Compound & Theory & Remark & Result \\
\hline
Rh(111) on CdF2(111) (fluorite structure) & r²SCAN+rVV10 & this method failed a lab check: a work of adhesion's change between two substrates & work of separation 0.960 J m⁻²; work of adhesion (lesser of the work of separation and twice the metal surface energy) 0.958 J m⁻²; equilibrium contact angle 130 degrees \\
ScPtSb (110) on a KCl (100) substrate, lattice match 3 & r²SCAN+rVV10 & - & work of separation 0.553 J m⁻²; d_min (film–substrate) 2.62 angstrom; interface dipole (ID) 1.89 eV \\
RbNdSe2 (0001) on a MoSe2 (0001) substrate & r²SCAN+rVV10 & - & work of separation 0.230 J m⁻²; d_min (film–substrate) 3.47 angstrom; interface dipole (ID) -2.06 eV \\
Cr2AlC (0001) on a TiSi2 (010) (Fddd) substrate & r²SCAN+rVV10 & - & work of separation 4.70 J m⁻²; d_min (film–substrate) 2.32 angstrom; Φ(film) − Φ(substrate) 0.151 eV \\
RbH (100) on a Sb2AsS2 (20-1) substrate & r²SCAN+rVV10 & - & work of separation 0.367 J m⁻²; d_min (film–substrate) 1.84 angstrom; interface dipole (ID) -1.57 eV \\
LaTe (100) on a ZrN (100) substrate & r²SCAN+rVV10 & - & work of separation 1.23 J m⁻²; d_min (film–substrate) 2.76 angstrom; Φ(film) − Φ(substrate) 0.696 eV \\
β-MoTe2 (001) on a ZrC (100) substrate & r²SCAN+rVV10 & - & work of separation 0.529 J m⁻²; d_min (film–substrate) 3.10 angstrom; Φ(film) − Φ(substrate) 0.622 eV \\
Pm-3m TaIr3(111) on R-3m Sb(0001), fit 2 & r²SCAN+rVV10 & - & work of separation 2.05 J m⁻²; d_min (film–substrate) 2.54 angstrom; Φ(film) − Φ(substrate) 1.01 eV \\
Al (111) on a Ta5Ge3 (101) substrate & r²SCAN+rVV10 & - & work of separation 3.08 J m⁻²; d_min (film–substrate) 2.60 angstrom; Φ(film) − Φ(substrate) 0.242 eV \\
Ta (110) on a Pt2B (10-10) substrate & r²SCAN+rVV10 & - & work of separation 4.87 J m⁻²; d_min (film–substrate) 2.30 angstrom; Φ(film) − Φ(substrate) -0.500 eV \\
HoTe (100) on an AlGaN2 (010) [wurtzite (10-10)] substrate & r²SCAN+rVV10 & this method failed a lab check: work of separation & work of separation 1.65 J m⁻² \\
RbBr (110) on a ScAlN2 (110) [wurtzite (10-10)] substrate, lattice match 2 & r²SCAN+rVV10 & - & work of separation 0.764 J m⁻²; d_min (film–substrate) 2.74 angstrom; interface dipole (ID) -0.517 eV \\
Mg (0001) on a MoSe2 (0001) substrate & r²SCAN+rVV10 & this method failed a lab check: work of separation & work of separation 0.446 J m⁻² \\
NbGa3 (001) on a Rh (100) substrate, lattice match 2 & r²SCAN+rVV10 & - & work of separation 4.51 J m⁻²; d_min (film–substrate) 2.39 angstrom; Φ(film) − Φ(substrate) -0.503 eV \\
Pd4S (001) on a PaN (100) substrate & r²SCAN+rVV10 & - & work of separation 3.96 J m⁻²; d_min (film–substrate) 2.15 angstrom; Φ(film) − Φ(substrate) 1.96 eV \\
Pmmn CrSBr(001) on Fd-3m ZnGa2O4(110) & r²SCAN+rVV10 & - & work of separation 0.280 J m⁻²; d_min (film–substrate) 3.05 angstrom; interface dipole (ID) -0.358 eV \\
TlI (001) on a SnO2 (100) substrate & r²SCAN+rVV10 & - & work of separation 0.557 J m⁻²; d_min (film–substrate) 2.59 angstrom; interface dipole (ID) -1.34 eV \\
Na (100) on a Sr2Nb5O9 (001) substrate & r²SCAN+rVV10 & - & work of separation 1.28 J m⁻²; d_min (film–substrate) 2.46 angstrom; Φ(film) − Φ(substrate) -0.286 eV \\
P63/mmc WS2(0001) on Fm-3m NaF(100) & r²SCAN+rVV10 & - & work of separation 0.256 J m⁻²; d_min (film–substrate) 3.05 angstrom; interface dipole (ID) 0.183 eV \\
R-3m Bi4Te3(10-11) on P4/nmm PrOCl(001) & r²SCAN+rVV10 & - & work of separation 0.213 J m⁻²; d_min (film–substrate) 3.23 angstrom; interface dipole (ID) -0.207 eV \\
Cu (100) on a WC (10-10) substrate & r²SCAN+rVV10 & - & work of separation 3.59 J m⁻²; d_min (film–substrate) 1.91 angstrom; Φ(film) − Φ(substrate) -0.862 eV \\
MgSe2 (100) on a SnO2 (110) substrate & r²SCAN+rVV10 & - & work of separation 1.33 J m⁻²; d_min (film–substrate) 2.02 angstrom; interface dipole (ID) -0.796 eV \\
PtP2 (110) on a cubic GaN (110) substrate & r²SCAN+rVV10 & - & work of separation 2.02 J m⁻²; d_min (film–substrate) 1.67 angstrom; interface dipole (ID) 0.528 eV \\
cubic SrZrO3 (100) on a HgCdTe2 (001) [zincblende (100)] substrate & r²SCAN+rVV10 & - & work of separation 0.507 J m⁻²; d_min (film–substrate) 2.31 angstrom; interface dipole (ID) -1.41 eV \\
Ta2N (0001) on a Rb2S (111) substrate & r²SCAN+rVV10 & this method failed a lab check: work of separation & work of separation 0.937 J m⁻² \\
P6/mmm CoSn(10-10) on I-42d AgGaSe2(110) & r²SCAN+rVV10 & this method failed a lab check: work of separation & work of separation 1.62 J m⁻² \\
Mo (110) on a cubic CdSe (110) substrate & r²SCAN+rVV10 & this method failed a lab check: work of separation & work of separation 1.94 J m⁻² \\
PdCoO2 (0001) on a TiSi (001) substrate & r²SCAN+rVV10 & - & work of separation 4.92 J m⁻²; d_min (film–substrate) 2.28 angstrom; Φ(film) − Φ(substrate) 0.613 eV \\
V2AlC (0001) on a TiN (100) substrate & r²SCAN+rVV10 & - & work of separation 3.06 J m⁻²; d_min (film–substrate) 2.05 angstrom; Φ(film) − Φ(substrate) 1.97 eV \\
WO3 (001) (monoclinic tungsten trioxide structure)/Co (0001) interface & r²SCAN+rVV10 & this method failed a lab check: a work of adhesion's change between two substrates & work of separation 1.01 J m⁻²; work of adhesion (lesser of the work of separation and twice the metal surface energy) 1.01 J m⁻²; equilibrium contact angle 127 degrees \\
Fm-3m PaAs(100) on P63/mmc Ru(10-10) & r²SCAN+rVV10 & - & work of separation 4.63 J m⁻²; d_min (film–substrate) 2.38 angstrom; Φ(film) − Φ(substrate) -1.54 eV \\
V2AlC (0001) on a PdSe2 (001) substrate & r²SCAN+rVV10 & this method failed a lab check: work of separation & work of separation 3.34 J m⁻² \\